Calculated properties

When orthorhombic Pt2MgSi [Cmcm] is calculated with DFT-r2SCAN, the unscreened free-electron (Drude) plasma energy is 5.29 eV, the lowest bare plasma energy over all polarisations is 4.09 eV, the lowest plasmon energy is 19.85 eV, the −ε′/ε″ (633 nm) is 0.13, the solar absorptance at zero transmittance is 42 % and the light transmittance τv of a 10 nm layer is 32 %.
When tetragonal AuAgSr4 [P4/mmm] is calculated with DFT-r2SCAN, the average volume per atom is 38.3 Å3/atom.
We ran r2SCAN+rVV10 on rhombohedral Zr4CaSe8 [R-3m] and found that its unscreened free-electron (Drude) plasma energy is 2.97 eV, its lowest bare plasma energy over all polarisations is 1.33 eV, its lowest plasmon energy is 1.18 eV, its width of the transparency window above the plasmon is 0.45 eV, its solar absorptance at zero transmittance is 67 % and its light transmittance τv of a 10 nm layer is 43 %.
We ran DFT-r2SCAN on triclinic ordered Rb3.5Na0.5ZnO3 [P-1] and found that its 4p orbital population per Rb atom (occupied states) is 6.0, its mean energy of the filled rubidium 4p states measured from the valence band edge is -10.77 eV, its 3d orbital population per Zn atom (occupied states) is 9.9, its mean energy of the filled zinc 3d states measured from the valence band edge is -5.08 eV, its 2p orbital population per O atom (occupied states) is 5.4 and its mean energy of the filled oxygen 2p states measured from the valence band edge is -1.03 eV.
We ran DFT-r2SCAN on monoclinic VNbMnSe4 [Cm] and found that its average volume per atom is 20.4 Å3/atom.
When orthorhombic Gd3IO8 [Cmcm] is calculated with DFT-r2SCAN, the magnetic moment is 0.00 μ_B/atom.
We ran r2SCAN+U on monoclinic Cu3Mg3As4O16 [P21/c] and found that its avg. Bader charge (Cu) is 1.27 e, its avg. Bader charge (Mg) is 1.78 e, its avg. Bader charge (As) is 2.85 e and its avg. Bader charge (O) is -1.28 e.
We ran DFT-HSE06 on tetragonal Au2KO4 [I41/a] and found that its max. abs. magnetic moment per O atom (within atomic spheres) is 0.17 Bohr magnetons and its max. abs. magnetic moment per Au atom (within atomic spheres) is 0.13 Bohr magnetons.
When hexagonal ZnNb4GeC2 [P-6m2] is calculated with DFT-r2SCAN, the ρλ product along the least favorable axis is 26.8 ×10⁻¹⁶ Ω m².
When Hf2Pt3Cu [P4mm] is calculated with DFT-r2SCAN, the dNN(Pt–Cu) is 2.69 Å and the dNN(Hf–Pt) is 2.71 Å.
When orthorhombic ZnIr2Ta [Pmmm] is calculated with DFT-r2SCAN, the formation energy per atom is -0.58 eV/atom.
When trigonal InBiTeO6 [P-31c] is calculated with r2SCAN shifted to the HSE06 gap with spin–orbit coupling, the no(589 nm) is 2.27 and the nc(589 nm) is 2.25.
We ran r2SCAN+rVV10 on Rb4NaCe3Te8 [R-3m] and found that its magnetic moment is 0.00 μ_B/atom.
When orthorhombic Sm2SiO4Se [Pbcm] is calculated with DFT-r2SCAN, the elastic constant C44 is 59.5 GPa, the elastic constant C55 is 52.5 GPa and the elastic constant C66 is 61.5 GPa.
We ran DFT-r2SCAN on Zr6PdGa [Pm-3] and found that its unscreened free-electron (Drude) plasma energy is 3.42 eV, its lowest plasmon energy is 16.13 eV, its −ε′/ε″ (633 nm) is 0.76, its solar absorptance at zero transmittance is 32 %, its light transmittance τv of a 10 nm layer is 21 % and its ⟨ε2^inter⟩ (800–2500 nm) is 54.
When monoclinic C4H6B12Cs2I12N2 [C2/m] is calculated with r2SCAN+rVV10 shifted to the HSE06 gap, the threshold energy for direct absorption of 1 per micrometer is 3.47 eV, the calculated absorption onset relative to the band gap is 0.66 eV, the threshold energy for direct absorption of 10 per micrometer is 5.56 eV, the direct contribution to the absorption coefficient at 589 nm is 0.00 per μm and the ideal solar cell efficiency η (thickness L = 0.5 μm, direct absorption) is 1.7 %.
We ran DFT-r2SCAN on hexagonal Ag3Ca [P63/mmc] and found that its Im ε_inter at ħω = 0.5 eV is 133, its Im ε_inter at ħω = 0.75 eV is 52, its Im ε_inter at ħω = 1 eV is 24, its Im ε_inter at ħω = 1.25 eV is 13, its Im ε_inter at ħω = 1.5 eV is 7.5 and its Im ε_inter at ħω = 2 eV is 3.3.
When orthorhombic Pd3NiV2 [Pmm2] is calculated with DFT-r2SCAN, the dNN(V–Pd) is 2.54 Å, the dNN(Ni–Pd) is 2.60 Å and the dNN(V–Ni) is 2.62 Å.
We ran DFT-r2SCAN on tetragonal Pt7Hf [I4/mmm] and found that its C_abs/V of a small sphere in water (400–700 nm) is 14 μm²/μm³ and its C_abs/V of a small sphere in water (700–1350 nm) is 3.2 μm²/μm³.
We ran DFT-r2SCAN on orthorhombic Sn4Ni [Ccce] and found that its orbital-resolved DOS at EF for Ni 3d (eV⁻¹ per Ni atom) is 0.48, its orbital-resolved DOS at EF for Sn 5s (eV⁻¹ per Sn atom) is 0.093 and its orbital-resolved DOS at EF for Sn 5p (eV⁻¹ per Sn atom) is 0.32.
We ran DFT-r2SCAN on monoclinic IrY3Si3 [C2/m] and found that its wavelength of the reflectance dip is 630 nm and its reflectivity at the dip is 39 %.
We ran DFT-HSE06 on monoclinic Cu2TlF4 [C2/c] and found that its calculated E_gap is 0.20 eV.
When orthorhombic Mn5V3 [Cmmm] is calculated with DFT-r2SCAN, the mean Bader atomic volume of vanadium is 12.3 Å³ and the mean Bader atomic volume of manganese is 14.8 Å³.
When orthorhombic Zn2PtMgLa [Imm2] is calculated with DFT-r2SCAN, the mean Bader atomic volume of lanthanum is 22.4 Å³, the mean Bader atomic volume of magnesium is 6.8 Å³, the mean Bader atomic volume of platinum is 29.5 Å³ and the mean Bader atomic volume of zinc is 21.9 Å³.